Computed values

[r2SCAN] MgCrN2 (R-3m): V/N = 9 Å³/atom
[r2SCAN] K3Mg2Mn4Zn6P9 (C2/m, no. 12): V/N = 21 Å³/atom